Simulation summary

## the reaction CH3CH(CH3)OH* → CH3CH(CH3)O* + H* on Mo(110) precovered with 2.3 (EtCp) per nm², 1.75 nm² cell
harmonic transition-state theory on r2SCAN+rVV10//rev-vdW-DF2 results
remark: the same calculation in rev-vdW-DF2 missed its lab check on clean surfaces' barriers; may be too fast, as any rise to the separated fragments isn't counted
200 °C forward rate constant, log10(k/s⁻¹): 11.5
300 °C forward rate constant, log10(k/s⁻¹): 11.7
400 °C forward rate constant, log10(k/s⁻¹): 11.9

## reaction RuO(dmpd)* → RuO* + dmpd* on Ru(0001), dmpd: 2,4-dimethylpentadienyl
harmonic transition-state theory on optB88-vdW//rev-vdW-DF2 results
remark: the same calculation in rev-vdW-DF2 missed its lab check on barriers; close to its periodic image, so may depend on the cell's size; the barrier may be far too high, as the path may not begin at the reactant's lowest pose; the saddle is mainly another motion than the bond's breaking
200 °C forward rate constant, log10(k/s⁻¹): 3.6
300 °C forward rate constant, log10(k/s⁻¹): 5.2
400 °C forward rate constant, log10(k/s⁻¹): 6.3
log10 of the reverse rate constant in s⁻¹ at 300 °C, per site at unit coverages: 4.7

## the reaction Hf(CH3O)(MeCp)2(CH3)* → Hf(CH3O)(MeCp)2* + CH3* on Hf/N-terminated HfN(100)
harmonic transition-state theory on optB88-vdW//rev-vdW-DF2 results
remark: the same calculation in rev-vdW-DF2 missed its lab check on barriers; DFT didn't follow the whole path
200 °C forward rate constant, log10(k/s⁻¹): 3.5
300 °C forward rate constant, log10(k/s⁻¹): 5.0
400 °C forward rate constant, log10(k/s⁻¹): 6.0
log10 of the reverse rate constant in s⁻¹ at 300 °C, per site at unit coverages: 3.4
log10 of the reactive sticking probability at 300 °C: 0.0

## cyclo[CH(O)CH2CH2CHCHCH2CH2CH]* → cod* + O* on Ir(100), cod: 1,5-cyclooctadiene
harmonic transition-state theory on r2SCAN+rVV10//rev-vdW-DF2 results
remark: the same calculation in rev-vdW-DF2 missed its lab check on barriers
200 °C forward rate constant, log10(k/s⁻¹): 4.0
300 °C forward rate constant, log10(k/s⁻¹): 5.6
400 °C forward rate constant, log10(k/s⁻¹): 6.8
log10 of the reverse rate constant in s⁻¹ at 300 °C, per site at unit coverages: 1.3

## the reaction SiCl2N(CH3)2* → N(CH3)2* + SiCl2* on Co/Si-terminated CoSi2(110)
harmonic transition-state theory on rev-vdW-DF2 results
remark: this method missed its lab check on barriers
200 °C forward rate constant, log10(k/s⁻¹): 6.4
300 °C forward rate constant, log10(k/s⁻¹): 7.6
400 °C forward rate constant, log10(k/s⁻¹): 8.4
log10 of the reverse rate constant in s⁻¹ at 300 °C, per site at unit coverages: 6.4

## dissociation of adsorbed HCOOH into adsorbed CHOH and O on Rh(111) at an EtCp precoverage of 1.9 nm⁻², surface cell area 1.57 nm²
harmonic transition-state theory on optB88-vdW//rev-vdW-DF2 results
remark: the same calculation in rev-vdW-DF2 missed its lab check on clean surfaces' barriers
200 °C forward rate constant, log10(k/s⁻¹): 3.1
300 °C forward rate constant, log10(k/s⁻¹): 4.7
400 °C forward rate constant, log10(k/s⁻¹): 5.8
log10 of the reverse rate constant in s⁻¹ at 300 °C, per site at unit coverages: 7.4

## elementary step Al(C2H5)3Cl* + * → Al(C2H5)3* + Cl* on NiAl(100) with Al termination
harmonic transition-state theory on optB88-vdW//rev-vdW-DF2 results
remark: the same calculation in rev-vdW-DF2 missed its lab check on barriers
200 °C forward rate constant, log10(k/s⁻¹): 6.9
300 °C forward rate constant, log10(k/s⁻¹): 8.1
400 °C forward rate constant, log10(k/s⁻¹): 8.9
log10 of the reverse rate constant in s⁻¹ at 300 °C, per site at unit coverages: 7.8

## the reaction vtms* → Si(CH3)3* + CH2CH* on Al/Cu-terminated η2-CuAl(001) (axes b < c < a), vtms: vinyltrimethylsilane, SiC5H12
harmonic transition-state theory on RPBE//rev-vdW-DF2 results
200 °C forward rate constant, log10(k/s⁻¹): -5.6
300 °C forward rate constant, log10(k/s⁻¹): -2.4
400 °C forward rate constant, log10(k/s⁻¹): -0.1
log10 of the reverse rate constant in s⁻¹ at 300 °C, per site at unit coverages: 3.5
log10 of the reactive sticking probability at 300 °C: -14.9